r2SCAN predicts that Pb2TcO4 in I4/mmm has a N(E) within ~0.2 eV of EF of 0.282 states/eV per atom.
SevenNet-0 (machine-learned potential) predicts that ordered Cd0.2Mg0.8O in I4/mmm has a stiffness matrix element C44 of 77.27 GPa, a Poisson's ratio νH in the Hill approximation of 0.297, an aggregate compressional wave velocity VP of 7.451 km s⁻¹, a transverse sound velocity vt of the polycrystalline aggregate of 4.006 km s⁻¹ and a θD^el of 604.6 K.